Computed values

cubic Pd7Ga [Fm-3m, No. 225], on the lattice of Pd7Sn / HSE / computed electronic band gap: 0.00 eV
rhombohedral InAl3AsSb3 [R3m, No. 160] / HSE / elastic constant C13: 29.60 GPa / elastic constant C33: 113.3 GPa / elastic constant C44: 27.68 GPa / ν_VRH: 0.263 / Vickers hardness (empirical model): 4.738 GPa / polycrystalline P-wave velocity: 4.631 km/s